{"formula": "orthorhombic Ag2GeS2Te", "sg": "Imm2", "xc": "r2SCAN", "reciprocal of the direction-averaged inverse hole effective mass [m0]": 0.181}
{"formula": "trigonal AgIrS2", "sg": "P-3m1", "xc": "r2SCAN+D3(BJ)", "reciprocal of the direction-averaged inverse hole effective mass [m0]": 0.404}
{"formula": "orthorhombic C5H5BrClN", "sg": "Pca21", "case": "at p = 1.5 GPa", "xc": "r2SCAN+D3(BJ)", "remark": "doubtful", "reciprocal of the direction-averaged inverse hole effective mass [m0]": 3.424}
{"formula": "GeBiSbS4", "case": "two-dimensional (2D) nanosheet", "xc": "PBEsol", "reciprocal of the direction-averaged inverse hole effective mass [m0]": 0.675}
{"formula": "trigonal MgZrN2", "sg": "P3m1", "xc": "rSCAN", "reciprocal of the direction-averaged inverse hole effective mass [m0]": 0.567}
{"formula": "Ca2ZrSnS6", "sg": "P21/c", "xc": "r2SCAN", "reciprocal of the direction-averaged inverse hole effective mass [m0]": 0.626}
{"formula": "C5FeO5", "sg": "C2/c", "xc": "HSE06+D3", "remark": "doubtful", "reciprocal of the direction-averaged inverse hole effective mass [m0]": 6.789}
{"formula": "trigonal ZnGeIn2O5", "sg": "P3m1", "xc": "HSE06", "remark": "doubtful", "reciprocal of the direction-averaged inverse hole effective mass [m0]": 1.702}
{"formula": "C6H4S4", "sg": "P21/c", "case": "at 4.5 GPa", "xc": "r2SCAN+rVV10", "reciprocal of the direction-averaged inverse hole effective mass [m0]": 1.448}
{"formula": "triclinic C8H7BrO2", "sg": "P-1", "case": "+1% (001) biaxial strain", "xc": "HSE06+D3(BJ)", "remark": "doubtful", "reciprocal of the direction-averaged inverse hole effective mass [m0]": 3.413}
{"formula": "trigonal KAg3ZnC6N6", "sg": "P312", "xc": "PBEsol", "remark": "doubtful: it relaxed to a cell whose proportions differ from the given one's by over 8%", "reciprocal of the direction-averaged inverse hole effective mass [m0]": 0.749}
{"formula": "Li6UO6", "sg": "R-3m", "case": "+2% biaxial strain in the (0001) plane", "xc": "r2SCAN+D4", "remark": "doubtful", "reciprocal of the direction-averaged inverse hole effective mass [m0]": 2.503}